Computed values

| crystal | symmetry | system | method | remark | result |
|---|---|---|---|---|---|
| amorphous Ga2O3 | - | O atom (bonded to 3 Ga; 3.47 Å from the defect) at interstitial H (charge -1; as a hydroxyl; nearest metals Ga at 2.6 Å, Ga at 2.6 Å, Ga at 2.8 Å, Ga at 2.8 Å and Ga at 2.9 Å) | HSE06 on r²SCAN geometries | such values missed their lab check; a learned potential made the glass; metals trap two of the electrons, and in HSE06 such forms are almost never as stable as charge +1 | nuclear quadrupole coupling constant C_Q of ¹⁷O 5.90 MHz |
| gas-phase dissociative electron attachment e⁻ + MoCp2Cl → MoCp2⁻ + Cl | - | - | ωB97M-V//ωB97X-D3(BJ) | not checked against measurements | E_th (thermochemical, 0 K) 3.04 eV |
| Nb at the (10-12)[1-210] symmetric tilt grain boundary in hcp Ru | - | substituting on the most open Ru site, one solute atom per 0.69 nm² | r2SCAN | this method missed its lab check | segregation energy relative to a substitutional site in bulk Ru (negative = favorable segregation) -0.59 eV |
| single Mo adatom on Ta(110) covered by one pseudomorphic Ru layer | - | - | PBEsol | not checked against measurements; the adatom is metastable, as it's lower once it enters or rearranges the surface; it may sink or react before it hops; the clean slab's structure differs between functionals; the added element's arrangement is assumed | E_d (hopping, easiest direction) 0.548 eV |
| amorphous SiO2 with 4.1 OH per nm² | - | bis(cyclopentadienyl)cobalt adsorbed on a full inhibitor layer of bis(dimethylamino)dimethylsilane (bound by SiMe2(NMe2)2 + H* → SiC4H12N* + C2H7N; 2.1 per nm²), less one molecule per cell,, 1.45 nm² cell, gas at 10 Pa | transition-state theory on r²SCAN+rVV10 | not checked against measurements; one patch of a glass that a learned potential made; the reference layer relaxed to a lower form; the slab has a lower form; with estimated vibrations | lg θ_eq for molecular adsorption at 250 °C, with no reactions considered -6.6 |
| Nb–O bond cleavage in NbO(OH)2-ONbO(OH)2 (a cluster model of Nb2O5) by HF in aqueous solution | - | 3 further explicit waters, etchant at 1 mol/L, a path on which the metal first binds the new group | ωB97M-V/SMD//B3LYP-D4 | this method missed its lab check; the change with temperature is unreliable; a lower path may exist; the metal has fewer neighbors than in many solids, so may react far more easily than its film; the metal may hold too few waters; ωB97M-V's barriers on metals are below measured ones; forms with a further bridge, which can be much lower, were left out | Gibbs free energy barrier at 80 °C (largest rise from the reactants or any preceding minimum, including off-path minima) 74.8 kJ mol⁻¹; log10(k_Eyring/s⁻¹) per bond at 80 °C with 1 mol/L etchant 1.8 |
| gallium zinc oxide (amorphous, 1 Ga per 2 Zn) | - | Zn atom (bonded to 4 O; 2.78 Å from the defect) at an O vacancy (charge 0; the missing O was bonded to 2 Ga and 2 Zn; nearest metals Ga at 1.6 Å, Ga at 1.7 Å, Zn at 2.6 Å, Zn at 2.8 Å and Zn at 3.3 Å) | r2SCAN | not checked against measurements; a learned potential made the glass; includes a lasting rearrangement of the glass; with the core hole its sign may differ | initial-state Zn 1s binding energy relative to the average for zinc in the defect-free film 0.27 eV; initial-state chemical shift of the Zn 1s XPS binding energy from the same atom's defect-free value 0.14 eV |
| indium zinc oxide (amorphous, 1 In per 1 Zn) | - | In atom (bonded to 5 O and 1 H; to 6 O without the defect; 1.98 Å from the defect) at an O vacancy holding two H (charge 0; as two H on metals; the missing O was bonded to 4 In; nearest metals In at 2.1 Å, In at 2.1 Å, In at 2.3 Å, In at 2.5 Å and In at 3.5 Å) | r2SCAN | such values missed their lab check, which had only other elements; a learned potential made the glass; includes a lasting rearrangement of the glass | C_Q(¹¹⁵In) -176 MHz; η (EFG) 0.87 |
| the reaction BH2OC(CH3)(CHC(CH3)(O))* → acac* + BH2* on Ir(211) | - | acac: acetylacetonate | harmonic transition-state theory on RPBE//rev-vdW-DF2 | a bond is so stretched that an adsorbate may be little more than its pieces; the barrier may be far too high, as the path may not begin at the reactant's lowest pose; the saddle is mainly another motion than the bond's breaking; further bonds break past the saddle | log10 of the forward rate constant in s⁻¹ at 200 °C 2.8; log10 of the forward rate constant in s⁻¹ at 300 °C 4.5; log10 of the forward rate constant in s⁻¹ at 400 °C 5.6 |
| an adlayer of NH3 on Al-terminated Al3Ti(110) | - | 1.4 nm² cell | rev-vdW-DF2 | not checked against measurements | integral adsorption energy per adsorbate at 0.7 nm⁻² (negative if bound) -0.83 eV; integral adsorption energy per adsorbate at 2.9 nm⁻² (negative if bound) -0.69 eV; integral adsorption energy per adsorbate at 4.3 nm⁻² (negative if bound) -0.62 eV |
| CaNiGeH | P4/nmm | r2SCAN structure | LAK | - | specific Sharvin conductance, (001) plane 0.0668 ×10¹⁵ S/m²; specific Sharvin conductance, (100) plane 0.612 ×10¹⁵ S/m²; specific Sharvin conductance, (110) plane 0.590 ×10¹⁵ S/m²; specific Sharvin conductance, (101) plane 0.556 ×10¹⁵ S/m²; specific Sharvin conductance, (111) plane 0.562 ×10¹⁵ S/m² |
| (2×1) Si0.5Ge0.5(100) with one hydrogen atom chemisorbed on each atom of the surface dimers | - | etch step (*GeH)(*Si)2SiH + HCl(g) → (*GeH)(*Si)SiHCl + *SiH (HCl breaking the Si-Si back bond), at the Si that starts bonded to H at 1.49, Si at 2.35, Si at 2.36 and Ge at 2.46 Å, whose 2.36 Å bond breaks, 1.22 nm² cell | transition-state theory on RPBE//r²SCAN+rVV10 | r2SCAN+rVV10 missed its lab check on barriers; a lower path may exist; one random arrangement of the alloy | log base 10 of the number of barrier crossings per second per open site from the gas at 25 °C and 1 Torr -26.4; log base 10 of the number of barrier crossings per second per open site from the gas at 250 °C and 1 Torr -13.6; log base 10 of the number of barrier crossings per second per open site from the gas at 600 °C and 1 Torr -6.7 |